## Sc3GaO (P63/mmc), (10-10) surface, 15.8 Å film
DFT (r2SCAN) results
mean distance to the nearest neighbour: 2.358 Å
distance between the film's outermost nuclei: 14.23 Å
shortest distance between two atoms: 2.187 Å

## TiAs (0 0 1) surface (P213), film 12.5 angstroms in thickness
DFT (r2SCAN) results
mean distance to the nearest neighbour: 2.559 Å
distance between the film's outermost nuclei: 11.49 Å
shortest distance between two atoms: 2.495 Å

## TaRh (Pmma), (001) surface, 9.6 Å film
DFT (PBEsol) results
mean distance to the nearest neighbour: 2.684 Å
distance between the film's outermost nuclei: 8.437 Å
shortest distance between two atoms: 2.647 Å

## In6Ni3Pd (11-20) surface (P3m1), film 6.6 angstroms in thickness
DFT (r2SCAN) results
mean distance to the nearest neighbour: 2.617 Å
distance between the film's outermost nuclei: 4.745 Å
shortest distance between two atoms: 2.537 Å

## AlIr2HfSr (1 0 0) surface (I-4m2), film 4.2 angstroms in thickness
DFT (r2SCAN) results
mean distance to the nearest neighbour: 2.571 Å
distance between the film's outermost nuclei: 2.723 Å
shortest distance between two atoms: 2.426 Å

## V7Cr (I4/mmm), (100) surface, 8.3 Å film
DFT (r2SCAN) results
mean distance to the nearest neighbour: 2.431 Å
distance between the film's outermost nuclei: 6.189 Å
shortest distance between two atoms: 2.376 Å

## SnMg2SiAs4 (1 0 0) surface (I-4), film 9.0 angstroms in thickness
hybrid DFT (HSE06) results
mean distance to the nearest neighbour: 2.473 Å
distance between the film's outermost nuclei: 9.026 Å
shortest distance between two atoms: 2.348 Å

## NiY2As2 (11-20) surface (P63/mmc), film 6.1 angstroms in thickness
DFT (r2SCAN) results
mean distance to the nearest neighbour: 2.612 Å
distance between the film's outermost nuclei: 4.300 Å
shortest distance between two atoms: 2.287 Å

## Sc2PBi (11-20) surface (R-3m), film 3.8 angstroms in thickness
DFT (r2SCAN) results
mean distance to the nearest neighbour: 2.599 Å
distance between the film's outermost nuclei: 3.013 Å
shortest distance between two atoms: 2.498 Å

## Zn4Pt5Zr (1 1 0) surface (P4/mmm), film 8.2 angstroms in thickness
DFT (r2SCAN) results
mean distance to the nearest neighbour: 2.640 Å
distance between the film's outermost nuclei: 7.276 Å
shortest distance between two atoms: 2.553 Å

## AlB2N3 (P63/mcm), sheet, 3 layers
r²SCAN+rVV10 results
mean distance to the nearest neighbour: 1.513 Å
height between the outermost atoms: 7.050 Å
mean spacing of the layers: 3.507 Å

## CaBaLi2P2 (11-20) surface (P-3m1), film 4.4 angstroms in thickness
hybrid DFT (HSE06) results
mean distance to the nearest neighbour: 2.616 Å
distance between the film's outermost nuclei: 2.552 Å
shortest distance between two atoms: 2.459 Å

## Ni2W (1 1 0) surface (Immm), film 10.6 angstroms in thickness
DFT (r2SCAN) results
mean distance to the nearest neighbour: 2.522 Å
distance between the film's outermost nuclei: 8.399 Å
shortest distance between two atoms: 2.515 Å

## NiCaSi3 (1 0 0) surface (I4mm), film 4.0 angstroms in thickness
DFT (r2SCAN) results
mean distance to the nearest neighbour: 2.441 Å
distance between the film's outermost nuclei: 2.224 Å
shortest distance between two atoms: 2.266 Å

## Ga4Mn3 (0001) surface (R-3m), film 19.5 angstroms in thickness
DFT (PBEsol) results
mean distance to the nearest neighbour: 2.470 Å
distance between the film's outermost nuclei: 17.93 Å
shortest distance between two atoms: 2.423 Å

## HfZnN2 (11-20) surface (P3m1), film 6.5 angstroms in thickness
hybrid DFT (HSE06) results
mean distance to the nearest neighbour: 1.942 Å
distance between the film's outermost nuclei: 5.181 Å
shortest distance between two atoms: 1.846 Å

## WHfMn2O8 (0 1 0) surface (Cmmm), film 7.0 angstroms in thickness
hybrid DFT (HSE06) results
remark: not the ground state
mean distance to the nearest neighbour: 1.916 Å
distance between the film's outermost nuclei: 6.105 Å
shortest distance between two atoms: 1.802 Å

## Lu2TlF7 (Cmmm), (100) surface, 3.4 Å film
hybrid DFT (HSE06) results
mean distance to the nearest neighbour: 2.183 Å
distance between the film's outermost nuclei: 2.875 Å
shortest distance between two atoms: 2.004 Å

## Ni3Ge (0 0 1) surface (Pmmn), film 8.6 angstroms in thickness
DFT (r2SCAN) results
mean distance to the nearest neighbour: 2.441 Å
distance between the film's outermost nuclei: 6.885 Å
shortest distance between two atoms: 2.427 Å

## PdYAs (1 0 0) surface (Pnma), film 10.4 angstroms in thickness
DFT (r2SCAN) results
mean distance to the nearest neighbour: 2.656 Å
distance between the film's outermost nuclei: 9.717 Å
shortest distance between two atoms: 2.508 Å

## InGaNAs (Pmc21), (110) surface, 13.2 Å film
DFT (r2SCAN) results
mean distance to the nearest neighbour: 2.109 Å
distance between the film's outermost nuclei: 12.04 Å
shortest distance between two atoms: 1.822 Å

## CuSr2, film, in (110) orientation,, ~8 Å thick, outermost Cu replaced by Au
DFT (PBEsol) results
mean distance to the nearest neighbour: 3.176 Å
height between the outermost atoms: 5.499 Å
distance from a replaced site to the nearest atom of the rest of the film: 3.080 Å

## Nb2Te3 (0 1 0) surface (P21/m), film 8.9 angstroms in thickness
DFT (r2SCAN) results
mean distance to the nearest neighbour: 2.712 Å
distance between the film's outermost nuclei: 8.520 Å
shortest distance between two atoms: 2.639 Å

## Al2Ga2Mn3 (1 0 0) surface (C2/m), film 8.1 angstroms in thickness
DFT (r2SCAN) results
mean distance to the nearest neighbour: 2.597 Å
distance between the film's outermost nuclei: 7.328 Å
shortest distance between two atoms: 2.549 Å

## Sn4NiLa2 (0 1 0) surface (Amm2), film 11.3 angstroms in thickness
DFT (PBEsol) results
mean distance to the nearest neighbour: 2.780 Å
distance between the film's outermost nuclei: 9.537 Å
shortest distance between two atoms: 2.409 Å

## MgAuSb (F-43m), (110) surface, 6.8 Å film
DFT (r2SCAN) results
mean distance to the nearest neighbour: 2.720 Å
distance between the film's outermost nuclei: 5.062 Å
shortest distance between two atoms: 2.614 Å

## Sn4Cu (1 0 0) surface (P4/nbm), film 6.3 angstroms in thickness
DFT (r2SCAN) results
mean distance to the nearest neighbour: 2.763 Å
distance between the film's outermost nuclei: 4.032 Å
shortest distance between two atoms: 2.684 Å

## Ti5VRh6 (Immm), (001) surface, 18.1 Å film
DFT (r2SCAN) results
mean distance to the nearest neighbour: 2.574 Å
distance between the film's outermost nuclei: 16.62 Å
shortest distance between two atoms: 2.474 Å

## PtCo2Fe (1 0 0) surface (I-4m2), film 3.6 angstroms in thickness
DFT (r2SCAN) results
mean distance to the nearest neighbour: 2.480 Å
distance between the film's outermost nuclei: 1.948 Å
shortest distance between two atoms: 2.465 Å

## Mo2NbTa3 (1 1 0) surface (P4/mmm), film 4.5 angstroms in thickness
DFT (r2SCAN) results
mean distance to the nearest neighbour: 2.635 Å
distance between the film's outermost nuclei: 2.158 Å
shortest distance between two atoms: 2.601 Å

## RhMg2Si (10-10) surface (P63/mmc), film 7.2 angstroms in thickness
DFT (r2SCAN) results
mean distance to the nearest neighbour: 2.529 Å
distance between the film's outermost nuclei: 5.838 Å
shortest distance between two atoms: 2.309 Å

## AgPtY (0 1 0) surface (Cmcm), film 4.8 angstroms in thickness
DFT (r2SCAN) results
mean distance to the nearest neighbour: 2.695 Å
distance between the film's outermost nuclei: 2.984 Å
shortest distance between two atoms: 2.640 Å